Calculated properties

HSE06 predicts that germanium on the arsenic site in cubic Al3 As4 In1 [P-43m] (ordered alloy) has a distance from the Ge atom to its nearest neighbour, Al (charge +1) of 2.48 Å, a displacement of the Ge atom from the lattice site (charge +1) of 0.29 Å, a distance from the Ge atom to its nearest neighbour, Al (charge 0) of 2.47 Å and a displacement of the Ge atom from the lattice site (charge 0) of 0.11 Å.